{"compound": "elementary step NH3(ads) + I(ads) → NH2(ads) + HI(ads) on the Si-terminated (10-12) surface of NbSi2", "method": "harmonic transition-state theory on RPBE//rev-vdW-DF2", "log10 of the forward rate constant in s⁻¹ at 200 °C, per site at unit coverages": -0.8, "log10 of the forward rate constant in s⁻¹ at 300 °C, per site at unit coverages": 1.5, "log10 of the forward rate constant in s⁻¹ at 400 °C, per site at unit coverages": 3.2, "lg(k_rev/s⁻¹) at 300 °C, site-normalised, unit coverages": 8.9}
{"compound": "surface reaction CHNH2_ads → NH2_ads + CH_ads over Mo(111)", "method": "harmonic transition-state theory on rev-vdW-DF2", "remark": "this method missed its lab check on barriers", "lg(k_fwd/s⁻¹) at 200 °C": 8.7, "lg(k_fwd/s⁻¹) at 300 °C": 9.5, "lg(k_fwd/s⁻¹) at 400 °C": 10.1, "lg(k_rev/s⁻¹) at 300 °C, site-normalised, unit coverages": -2.7}
{"compound": "*CH3 + *O → *CH2 + *OH on Ru(10-15)", "method": "harmonic transition-state theory on r²SCAN+rVV10//rev-vdW-DF2", "remark": "the same calculation in rev-vdW-DF2 missed its lab check on barriers", "log10 of the forward rate constant in s⁻¹ at 200 °C, per site at unit coverages": -2.3, "log10 of the forward rate constant in s⁻¹ at 300 °C, per site at unit coverages": 0.3, "log10 of the forward rate constant in s⁻¹ at 400 °C, per site at unit coverages": 2.1, "lg(k_rev/s⁻¹) at 300 °C, site-normalised, unit coverages": 2.3}
{"compound": "the reaction Al(N(CH3)2)3* → Al(N(CH3)2)2* + N(CH3)2* on Al/Sc-terminated Al3Sc(111)", "method": "harmonic transition-state theory on optB88-vdW//rev-vdW-DF2", "remark": "the same calculation in rev-vdW-DF2 missed its lab check on barriers", "lg(k_fwd/s⁻¹) at 200 °C": 7.2, "lg(k_fwd/s⁻¹) at 300 °C": 8.2, "lg(k_fwd/s⁻¹) at 400 °C": 8.9, "lg(k_rev/s⁻¹) at 300 °C, site-normalised, unit coverages": 7.9, "log10 γ at 300 °C, γ = reaction probability per gas-surface collision": 0.0}